First-principles data

A surface Ir atom (bonded to 9 Ir, and to C and Co of the adsorbate; 1.1 Å below the adsorbate-free surface's top heavy atom) beside reacted Co(CO)3(NO) (split into C2CoNO3 (on Ir) and CO (on Ir and O)) on Ir(111) slab with a p(2×2) array of O adatoms in threefold fcc positions (¼ monolayer) (adsorbed at an areal density of 0.98/nm²) was studied in r2SCAN on r2SCAN+rVV10 geometries (remark: other products may be lower), where its ground-state Bader charge of Ir equals -0.04 e and its QTAIM charge of Ir in the presence of the core hole, including the hole's charge equals -0.19 e. Vacancy-mediated migration of iridium in tantalum carbide [Fm-3m] (occupying the Ta lattice site, associated with a missing Ta atom) was studied in DFT-r2SCAN, where its Bader charge on Ir in the most stable configuration equals 0.55 e, its magnetic moment of the iridium atom in the minimum-energy configuration equals 0 μ_B, its ground-state relaxation volume equals -3.0 Å³ and its minimum Ir-C distance in the ground state equals 2.19 angstrom. an extra Ir atom in amorphous SiBCN with 8% H (charge 0, mean over cells) was studied in DFT-r2SCAN (remark: the glass is a bond-switching model; charge or spin leaves the guest in some cells; an electronic state is unsure), where its Bader net charge q_B of Ir at the top of the migration barrier equals 0.16 e, its transition-state total magnetic moment for migration equals 1.7 μ_B, its d_min(Ir–X), X = any atom, migration saddle point equals 2.10 angstrom and its glass strain energy at the top of the migration barrier equals 0.38 eV. Within DFT-r2SCAN, a substitutional iridium impurity at the carbon site in tantalum hemicarbide [P-3m1] is found to have an Ir Bader charge of -2.01 e, an Ir site moment, m(Ir) of 0 μ_B, a trace of the relaxation volume tensor of 17.8 Å³ and a minimum Ir-Ta distance of 2.32 angstrom. Vacancy-mediated migration of iridium in molybdenum disilicide [I4/mmm] (starting from Ir_Si + V_Si, lowest-energy pair with Ir moved to the Mo site) was studied in DFT-r2SCAN, where its Bader charge on Ir in the most stable configuration equals -1.61 e, its magnetic moment of the iridium atom in the minimum-energy configuration equals 0 μ_B, its ground-state relaxation volume equals -0.7 Å³, its minimum Ir-Si distance in the ground state equals 2.44 angstrom and its minimum Ir-Mo distance in the ground state equals 2.60 angstrom. Ir migration by the vacancy mechanism in Ti2AlN [P63/mmc] (on Al's site, paired with a vacancy of Al) was studied in DFT-r2SCAN, where its QTAIM (Bader) net atomic charge of Ir at the saddle point equals -2.65 e, its Ir magnetic moment at the saddle point equals 0 μ_B, its relaxation volume ΔV_rel at the transition state equals -2.3 Å³, its nearest iridium-aluminum distance at the transition state equals 2.49 angstrom and its nearest iridium-titanium distance at the transition state equals 2.51 angstrom. Within DFT-r2SCAN, amorphous ZrO2 with one added Ir atom (q = 0 e, averaged over the simulation cells) (remark: a learned potential made the glass) is found to have a Q_Bader(Ir) at the initial minimum of the migration path of 0.09 e, a net spin moment at the start of migration of 1 μ_B, an Ir nearest-neighbor distance before migration of 1.98 angstrom and an elastic strain energy of the glass network at the start of migration of 1.60 eV. Within DFT-r2SCAN, an extra Ir atom in amorphous MgSiO3 (charge +1, mean over cells) (remark: a learned potential made the glass) is found to have a Q_Bader(Ir) at the initial minimum of the migration path of 0.47 e, a net spin moment at the start of migration of 2 μ_B, an Ir nearest-neighbor distance before migration of 1.94 angstrom and an elastic strain energy of the glass network at the start of migration of 1.04 eV. Within DFT-r2SCAN, an Ir atom inserted into amorphous SiOCN containing 11% H (q = 0 e, averaged over the simulation cells) (remark: the glass is a bond-switching model) is found to have a Q_Bader(Ir) at the initial minimum of the migration path of -0.61 e, a net spin moment at the start of migration of 1 μ_B, an Ir nearest-neighbor distance before migration of 1.85 angstrom and an elastic strain energy of the glass network at the start of migration of 4.39 eV. Within DFT-r2SCAN, amorphous Si2N2O with one added Ir atom (defect charge +3, energetically preferred site of each cell, arithmetic mean over cells) (remark: a learned potential made the glass; the guest binds to a flaw of the glass in some cells) is found to have a net Bader charge of Ir of 0.93 e and a total magnetisation of 0.7 μ_B.